DFT results

When SnSeTe (space group P63mc) (with the lattice vectors of MoSeTe) is calculated with rev-vdW-DF2, the lowest optical phonon at the zone centre (negative if imaginary) is 31.80 cm⁻¹.
We ran r2SCAN on trigonal trimagnesium diantimonide and found that its lowest optical phonon at the zone centre (negative if imaginary) is 77.56 cm⁻¹.
When Ba4Zr3SnO12 (space group P4/mmm) (+1% biaxial strain in the (001) plane) is calculated with PBEsol, the lowest optical phonon at the zone centre (negative if imaginary) is 55.30 cm⁻¹.
We ran PBEsol on 3C-gallium(III) phosphide (ε_biax = -1% in the (110) plane) and found that its lowest optical phonon at the zone centre (negative if imaginary) is 360.6 cm⁻¹.
We ran PET-OMat-S (machine-learned potential) on an isolated sheet of aluminum trichloride (in-plane ε_xx = ε_yy = +1%) and found that its lowest optical phonon at the zone centre (negative if imaginary) is 103.4 cm⁻¹.
When AgInAsCl (space group P3m1) (ε_biax = +2% in the (0001) plane) is calculated with r2SCAN, the lowest optical phonon at the zone centre (negative if imaginary) is 24.71 cm⁻¹.
We ran MACE-MPA-0 (machine-learned potential) on ordered RuGe0.25Si0.75 (space group R3) and found that its lowest optical phonon at the zone centre (negative if imaginary) is 119.0 cm⁻¹.
When rutile SnO2 (space group P42/mnm) is calculated with r2SCAN, the lowest optical phonon at the zone centre (negative if imaginary) is 119.3 cm⁻¹.
When zincblende zinc(II) sulfide (ε_biax = +2% in the (111) plane) is calculated with PET-OMAD-S+D3(BJ) (machine-learned potential), the lowest optical phonon at the zone centre (negative if imaginary) is 277.1 cm⁻¹.
When SnGeSi6 (space group P-42m) (+2.25% uniaxial strain along [110]) is calculated with PET-OMat-S (machine-learned potential), the lowest optical phonon at the zone centre (negative if imaginary) is 83.22 cm⁻¹.
When nickel difluoride (space group P42/mnm) (with the lattice vectors of VF2) is calculated with RPBE, the lowest optical phonon at the zone centre (negative if imaginary) is 104.5 cm⁻¹.
We ran SevenNet-0 (machine-learned potential) on Ca2Al3As3 (space group P4mm) and found that its lowest optical phonon at the zone centre (negative if imaginary) is 35.71 cm⁻¹.
When MnFe2Co2Ni7 (space group Pmmm) is calculated with PET-OMat-S (machine-learned potential), the lowest optical phonon at the zone centre (negative if imaginary) is 109.7 cm⁻¹.
When LaNi2Ge2 (space group I4/mmm) is calculated with LDA, the lowest optical phonon at the zone centre (negative if imaginary) is 36.00 cm⁻¹.
We ran MACE-MPA-0 (machine-learned potential) on MoPtSi (space group F-43m) and found that its lowest optical phonon at the zone centre (negative if imaginary) is 218.5 cm⁻¹.
When CuPt-ordered GaP0.5As0.5 is calculated with RPBE, the lowest optical phonon at the zone centre (negative if imaginary) is 69.37 cm⁻¹.
When InNbC2 (space group P63mc) is calculated with PBEsol, the lowest optical phonon at the zone centre (negative if imaginary) is 57.37 cm⁻¹.
When fluorite-type Al2Cu (space group Fm-3m) (at 5 GPa) is calculated with PBE, the lowest optical phonon at the zone centre (negative if imaginary) is 290.5 cm⁻¹.
When Rb2ZrWCl6 (space group P-3m1) is calculated with MACE-MPA-0 (machine-learned potential) (remark: doubtful: it relaxed to a cell whose proportions differ from the given one's by over 8%), the lowest optical phonon at the zone centre (negative if imaginary) is -43.13 cm⁻¹.
When PtCoAl2 (space group P4/mmm) is calculated with PBEsol, the lowest optical phonon at the zone centre (negative if imaginary) is 126.8 cm⁻¹.
We ran PBEsol on NaInSe2 (space group R-3m) (uniaxial [1-100] strain of +2.4%, laterally clamped) and found that its lowest optical phonon at the zone centre (negative if imaginary) is 88.03 cm⁻¹.
We ran LDA on zincblende gallium(III) antimonide (space group F-43m) (-2.4% uniaxial deformation along [001]) and found that its lowest optical phonon at the zone centre (negative if imaginary) is 228.5 cm⁻¹.
When TiHfCN (space group P4/mmm) is calculated with PBEsol, the lowest optical phonon at the zone centre (negative if imaginary) is 225.7 cm⁻¹.
When 1T-vanadium(IV) telluride is calculated with PBE+D3(BJ), the lowest optical phonon at the zone centre (negative if imaginary) is 108.7 cm⁻¹.